DFT results

strontium manganese antimonide SrMn<sub>2</sub>Sb<sub>2</sub> (P-3m1, #164)
functional: GGA-PBE
net magnetization: 0.00 μB per atom

barium iron hafnium oxide Ba<sub>4</sub>Fe<sub>3</sub>HfO<sub>12</sub> (R3m, #160)
functional: r²SCAN
net magnetization: 0.00 μB per atom